Simulation summary

- dissociation of adsorbed SiH3CH3 into adsorbed CH3 and SiH3 on the Co/Si-terminated CoSi(100) surface bearing 2.6 acetylacetonate (acac) per nm², 1.56 nm² cell, acac: acetylacetonate: r2SCAN+rVV10//rev-vdW-DF2 (remark: not checked against measurements; the slab's lower magnetic state isn't used) ΔEr (each adsorbed species calculated separately) 0.55 eV
- the reaction NiCl* → Ni* + Cl* on Al-terminated Ni2Al3(10-11): RPBE//rev-vdW-DF2 Ea from the adsorbed reactant 0.35 eV